compound & case & theory & remark & intrinsic coercive field from the path's steepest slope (forward) [MV/cm] & intrinsic coercive field from the path's steepest slope (backward) [MV/cm] \\
\hline
HfO₂ in the polar orthorhombic phase (space group Pca2_1, No. 29) with uncompensated V_O on 3.12% of O sites & (111) film at -2% biaxial strain, Hf32O62 cell, uniform polarization reversal through the tetragonal structure & LDA & the same calculation in r2SCAN+rVV10 missed its lab check; real films switch at far lower fields & 16.3 & 16.5 \\